DFT results

* Zr2Si [I4/mcm], randomly placed Zr vacancies, 6.2 per 100 lattice sites, or 9% of the Zr sites, begun with parallel moments: PBEsol (remark: from only one cell; not fully relaxed; relaxed without spin) typical Si–Si NN distance 2.61 Å, typical nearest-neighbor distance from Si to Zr 2.75 Å, typical Zr–Zr NN distance 2.93 Å